DFT results

compound	system	functional	remark	result
CHOH on Ru(0001) with 5.9 preadsorbed CO per nm²	surface cell area 1.02 nm²	rev-vdW-DF2	an adsorbed state may be short-lived	net Bader charge on the adsorbate -0.27 e; work function change on adsorption -0.13 eV; highest harmonic wavenumber of the adsorbate 3389 cm-1
MoH adsorbed on Mo(321)	-	rev-vdW-DF2	-	net Bader charge on the adsorbate -0.44 e; work function change on adsorption (one adsorbate per 1.11 nm²) -0.03 eV; highest harmonic wavenumber of the adsorbate 1114 cm-1
HfI4 adsorbed on α-quartz SiO2(0001) with 9.7 geminal silanols per nm²	coverage 0.70 per nm², intact	r2SCAN+rVV10	-	net Bader charge on the adsorbate 0.07 e; vacuum level shift on adsorption 0.43 eV